First-principles data

- Fe-Ir-Co compound FeIr2Co [Pmmn, orthorhombic], biaxially strained by +1% in the (001) plane: GGA-PBEsol (remark: doubtful) net spin moment 0.6 μB/atom
- CsPbGeO3F [P-6m2]: r2SCAN-L hole eff. mass (directional harmonic avg.) 1.135 m_e
- magnesium vanadium oxide MgVO3 [R-3, rhombohedral], ferromagnetic (10-10) sheets with alternating magnetization: r²SCAN net spin moment 0.0 μB/atom
- Ca5PdCu4 [P4/mmm]: r²SCAN theoretical energy gap 0.0 eV